DFT results

[DFT (r2SCAN)] cubic Co4IrTi [F-43m] (remark: doubtful): a-axis length = 6.624 Å, mass density = 10.87 g/cm3, average nearest-neighbor distance ⟨dNN⟩ = 2.476 Å
[DFT (LDA)] orthorhombic Al2Ag3Ca [Cmmm]: electronic density of states near the Fermi level (within about 0.2 eV) = 0.347 states/eV per atom
[hybrid DFT (HSE06)] tetragonal MgSeO4 [I-4]: theoretical Eg = 6.27 eV
[SCAN] Al5N2P3 [R3m], -2.4% uniaxial strain along [11-20], other dimensions held (remark: doubtful: the gap is so narrow that the bands may be crossed or inverted): theoretical Eg = 0.05 eV
[DFT (LDA)] TiNiSn [P63/mmc] (remark: doubtful: it includes the strain energy of another functional's geometry): formation enthalpy = -0.46 eV atom⁻¹
[DFT-PBEsol] monoclinic Zn6TeS4Se [Cm]: average volume per atom = 21.0 Å³ per atom
[HISS] orthorhombic Sn5Ge2Pb3 [Imm2]: average volume per atom = 33.6 Å³ per atom
[DFT (r2SCAN)] tetragonal Ni2ZrSi2 [I4/mmm], +2.4% biaxial strain in the (001) plane: relative change in the (001) interplanar spacing = -2.455 %